[DFT-r2SCAN] one additional Cl atom incorporated in an amorphous Ta50Si20N30 matrix, in one cell, at the highest saddle of the easiest endless path, with nearby atoms Ta 2.50, Si 2.54, Ta 2.54, N 2.56, Si 2.60, Ta 2.62, N 2.65 Å away, without zero-point energy (remark: not checked against measurements; the chain of hops may not join up in DFT; for H in metallic glasses such barriers are mostly above the measured ones; a learned potential made the glass): permeation activation energy (per atom, referenced to gas-phase Cl2) = 2.82 eV
[RPBE on rescaled r2SCAN geometries] an extra B atom in amorphous Ru50Ta50, in one cell, at the highest saddle of the easiest endless path, with nearby atoms Ru 2.02, Ru 2.09, Ta 2.24, Ta 2.26, Ta 2.28, Ta 2.74, Ta 2.84 Å away, without zero-point energy (remark: not checked against measurements; a learned potential made the glass): E_a for permeation per atom, referenced to α-rhombohedral B = 0.32 eV, diffusivity activation energy (E_a) = 1.56 eV
[DFT-r2SCAN] an extra H atom in amorphous Ta50Si20N30, in one cell, at the highest saddle of the easiest endless path, with nearby atoms Si 1.53, Ta 2.23, Ta 2.41 Å away, without zero-point energy (remark: not checked against measurements; for H in metallic glasses such barriers are mostly above the measured ones; a learned potential made the glass): permeation activation energy (per atom, referenced to gas-phase H2) = 0.98 eV, diffusivity activation energy (E_a) = 1.20 eV